DFT results

TiMo2N3 [P63/mmc]; r²SCAN; DOS within ~0.4 eV of E_F 0.358 states/eV per atom; ΔE relative to the P-3m1 configuration -2.316 meV per atom
C2SiV [P3m1, No. 156]; GGA-PBEsol; DOS within ~0.4 eV of E_F 0.501 states/eV per atom
C2HfTa [P2/m, No. 10], +3.6% axial strain in the [100] direction; GGA-PBE; DOS within ~0.4 eV of E_F 0.266 states/eV per atom; energy difference ΔE with respect to the unstrained lattice 20.87 meV per atom; uniaxial tensile stress (negative in compression) 15.74 GPa
Mo3ReS5Se3 [Pm, No. 6], (001) plane strained biaxially by +1.5%, remaining dimensions unchanged; optB86b-vdW; DOS within ~0.4 eV of E_F 0.289 states/eV per atom
S4VW [P-3m1, No. 164]; PBE+D3(BJ); DOS within ~0.4 eV of E_F 0.264 states/eV per atom; spin polarization P close to the Fermi level -19.03 %; highest spin moment of any atom 0.713 μ_B
W3NbS4Te4 [Pm], -2.4% biaxial strain in the (010) plane; optB86b-vdW; DOS within ~0.4 eV of E_F 0.338 states/eV per atom
Cu2SSe [P3m1]; GGA-PBEsol; DOS within ~0.4 eV of E_F 0.317 states/eV per atom
ordered Hf0.25Zr0.25Ti0.5GeSi [C222, No. 21], +0.75% axial strain in the [010] direction; DFT-LDA; DOS within ~0.4 eV of E_F 0.374 states/eV per atom